Simulation summary

Q: What does DFT-r2SCAN give for CuO9PPb2S (P21/m, No. 11)?
A: The convex hull distance ΔE_hull is 29 meV per atom, the cohesive energy (E_coh) is 4.57 eV/atom, the D_calc is 6.19 g/cc and the ΔHf (incl. SOC) is -1.556 eV/atom.

Q: What does DFT-r2SCAN give for a (100)-oriented GeIn4S4 surface (Pa-3, No. 205) (terminated by In over In and 2 S)?
A: The surface energy is 0.60 J m-2.

Q: What does DFT-HSE06 give for a Ge vacancy defect in Al2GeSe (I-42d, No. 122) (remark: further charges may be stable)?
A: The ε(2+/0) − Ev is 0.33 eV, the Ec − ε(2+/0) is 1.48 eV, the ε(0/2−) − Ev is 1.16 eV and the Ec − ε(0/2−) is 0.65 eV.

Q: What does DFT-r2SCAN give for the (011) surface of LiYW2O8 (P2/c) (ending in half a plane of Li2O2 over O, from the bulk band edges)?
A: The electron affinity is 3.94 eV.

Task: estimate the DFT-HSE06 result for a substitutional N impurity at the O site in β-Li3O4Ta (C2/c, No. 15) (site (0.17, 0.38, 0.86), multiplicity 8, Wyckoff letter f).
Answer: ε(3+/2+) − Ev 1.26 eV, Ec − ε(3+/2+) 4.95 eV, ε(0/1−) − Ev 2.03 eV and Ec − ε(0/1−) 4.18 eV

Q: What does DFT-r2SCAN give for a neutral Cu vacancy in NiCu (P63/mmc) (Cu-rich)?
A: The unrelaxed defect formation energy is 1.41 eV and the net moment change is 0.0 μ_B.

Q: What does r²SCAN+rVV10 with HSE06 band edges give for a substitutional F impurity at the Se site in ordered W0.5Mo0.5Se2 (P-6m2, No. 187) (Wyckoff position 2i (2/3, 1/3, 0.37))?
A: The full width at half maximum of the emission band at 300 K for electron capture at charge +1 is 0.30 eV.

Q: What does DFT-r2SCAN give for a (11-20)-oriented B6BrCs3H12Se4 surface (P63mc, No. 186) (terminated by 2 H over Cs, from the bulk band edges)?
A: The electron affinity is 0.46 eV.

Task: estimate the r²SCAN+rVV10 result for the (211) surface of Pr4Bi3 (I-43d) (ending in Pr over Pr and Bi).
Answer: E_vac − EF 2.60 eV

Q: What does DFT-HSE06 give for a (10-1)-oriented O6SrTa2 surface (C2/m, No. 12) (terminated by O over O and Ta, from the bulk band edges)?
A: The electron affinity is 2.31 eV.

Q: What does DFT-r2SCAN give for a (110)-oriented MgP4Si2Zn surface (I-4, No. 82) (terminated by P over MgSi, from the bulk band edges)?
A: The electron affinity is 3.79 eV.

Q: What does DFT-HSE06 give for the F–Zn complex (F(i)–Zn(Si)) in Si?
A: The spin magnetic moment in the +1 charge state is 2 μ_B, the spin magnetic moment in the 0 charge state is 1 μ_B and the spin magnetic moment in the -1 charge state is 0 μ_B.

Task: estimate the r²SCAN with HSE06 band edges result for O vacancy in BaBi2O6 (P-31m).
Answer: free-to-bound emission linewidth at 300 K (hole capture in charge state +1) 0.54 eV

Q: What does r²SCAN with HSE06 band edges give for Na vacancy in Na2LuMoO4(PO4) (Ibca) (in the growth that favours it most)?
A: The ΔEf(q = +2) with the Fermi energy at the VBM is 0.49 eV, the ΔEf(q = 0) with the Fermi energy at the VBM is 2.04 eV and the ΔEf(q = -1) with the Fermi energy at the VBM is 3.45 eV.

Q: What does DFT-HSE06 give for interstitial Sc in SrSc2S4 (Pnma) (remark: further charges may be stable)?
A: The ε(3+/2+) − Ev is 1.50 eV, the Ec − ε(3+/2+) is 0.83 eV, the ε(2+/1+) − Ev is 2.20 eV and the Ec − ε(2+/1+) is 0.13 eV.

Q: What does DFT-r2SCAN give for Ca on Ga's site next to Mg on Ga's site in β-Ga2O3 (C2/m) (remark: the host may rearrange around Ca_Ga–Mg_Ga(+1))?
A: The complex binding energy (isolated defects minus complex) for (Ca(Ga)–Mg(Ga))¹⁺ from Ca(Ga)¹⁺ + Mg(Ga)⁰ is 0.48 eV.

Task: estimate the r²SCAN with HSE06 band edges result for a substitutional Sm impurity at the Sr site in O4SrW (P4/nbm, No. 125) (remark: further charges may be stable).
Answer: free-to-bound emission linewidth at 300 K (hole capture in charge state 0) 0.71 eV

Task: estimate the DFT-r2SCAN result for a (131)-oriented AsCo2 surface (Amm2, No. 38) (terminated by 2 As over Co and, on the other side, terminated by CoAs over 3 Co).
Answer: average surface formation energy 1.20 J m-2 and tensile surface stress averaged over both faces and all in-plane directions 1.8 N/m

Task: estimate the DFT-HSE06 result for C on Ga's site next to Ge on Ga's site in wurtzite GaN (P63mc).
Answer: ε(2+/1+) − Ev 2.59 eV and Ec − ε(2+/1+) 0.61 eV

Q: What does r²SCAN+rVV10 with HSE06 band edges give for Ga on Te's site in chalcopyrite CuGaTe2 (I-42d)?
A: The unpaired-spin count for q = -1 is 0.00 and the unpaired-spin count for q = -2 is 1.

Task: estimate the r²SCAN with HSE06 band edges result for a substitutional P impurity at the Si site in Cu2S3SiTeZn (Cm, No. 8).
Answer: ε(1+/0) − Ev 0.88 eV, Ec − ε(1+/0) 0.97 eV, ε(0/1−) − Ev 1.09 eV and Ec − ε(0/1−) 0.76 eV

Q: What does r²SCAN+rVV10 give for an electron trapped by its own lattice distortion in C15H15NSe2 (P-1, No. 2)?
A: The polaron binding energy is 0.03 eV, the Ec − Et is 0.21 eV and the energy cost of the lattice distortion is 0.18 eV.

Task: estimate the DFT-r2SCAN result for a (100)-oriented La2O9SiTi2 surface (C2/m, No. 12) (terminated by O over La).
Answer: Δz of surface O (positive away from the slab center) -0.16 Å

Task: estimate the DFT-HSE06 result for a (210)-oriented ordered Ga0.75Al0.25Sb surface (P-43m, No. 215) (terminated by a half layer of Ga over a half layer of Sb, Ga (out of GaAl) and 2 Sb, from the bulk band edges).
Answer: electron affinity 3.52 eV